Simulation summary

MS-PBEl predicts that Al₂Mo₂Ti (No. 127) (remark: doubtful: it includes the strain energy of another functional's geometry) has a formation energy of -0.22 eV atom⁻¹.